Computed values

r2SCAN-D4//ωB97X-D3(BJ) gives gaseous C2H (name: ethynyl radical) (remark: this method's mean absolute error is over its lab check's limit) an adiabatic electron affinity of 2.87 eV. optB88-vdW//rev-vdW-DF2 gives the reaction Ru(cymene)(chd)* → Ru(cyclo[C(C(CH3)2)CHCHC(CH3)CHCH])(chd)* + H* on Ru(10-11) (chd: 1,3-cyclohexadiene, cymene: p-cymene) (remark: this method puts whole depositions too far uphill) a reaction energy with each species adsorbed separately of -2.80 eV. transition-state theory on HSE06-D3(BJ)//r2SCAN+rVV10 predicts that tetrakis(dimethylamido)hafnium adsorbed on a full inhibitor layer of butanethiol (bound by BuSH + OH* → C4H9S* + H2O; 3.3 per nm²) on amorphous HfO$_2$ surface bearing 6.7 OH groups per nm² (1.19 nm² supercell, gas pressure 10 Pa) (remark: not checked against measurements; one patch of a glass that a learned potential made; with estimated vibrations) has a log10 of the equilibrium fractional coverage of the molecular (non-dissociated) precursor state at 250 °C, ignoring its reactions of -7.5. rev-vdW-DF2 predicts that Ti$_3$O$_5$ (C2/m) (remark: not checked against measurements) has a harmonic formation enthalpy at 298 K relative to solid Ti and gaseous O$_2$ at 1 bar of -3.124 eV per atom. ωB97M-V//r2SCAN+rVV10 predicts that Mo(CO)6 adsorbed on the clean β-Ga2O3(010) surface (molecularly adsorbed at 0.73 per nm²) (remark: not checked against measurements; the surface is metastable, as it has a lower form) has an adsorption energy E$_{ads}$ (negative = exothermic) of -1.71 eV. r²SCAN gives SiGe (F-43m) with Sb on 1.56% of the Si sites (3.7×10²⁰ cm⁻³) (ordered alloy, periodic array of neutral dopants, at the undoped r2SCAN lattice, no spin-orbit coupling) (remark: not checked against measurements) a ratio of doped to pristine band group velocity at the Fermi level, with supercell folding corrected for of 0.99, a band-unfolding weight on the Fermi surface of 97 %, a Sb contribution to the band at the Fermi level of 3.4 % and a host band weight on the substitution site before doping (at the Fermi surface) of 0.7 %. a collision-limit estimate on ωB97M(2)//PBE0-D3(BJ) predicts that the gas-phase reaction AsCl2(NEt2) → AsCl2 + NEt2 (remark: not checked against measurements) has a log10 k$_∞$ (s⁻¹), upper bound, 200 °C of -8.7, a log10 k$_∞$ (s⁻¹), upper bound, 300 °C of -3.8 and a log10 k$_∞$ (s⁻¹), upper bound, 400 °C of -0.3. ωB97M-V//ωB97X-D3(BJ) predicts that an intermediate complex in the gas-phase insertion reaction of SiHCl$_3$ with SiH$_2$ forming SiH$_3$SiCl$_3$ (spin singlet, original and newly formed bonds coexisting) (remark: not checked against measurements) has a H − H(separated reactants) at 298 K of -69.0 kJ/mol.